First-principles data

diamond cubic silicon, carbon-platinum pair (Cᵢ–Pt_Si), charge state +1, Cs symmetry by PBEsol at r²SCAN's lattice → average C–Si bond length (3 bonds of the defect C, 64-site supercell, single k-point) 1.827 Å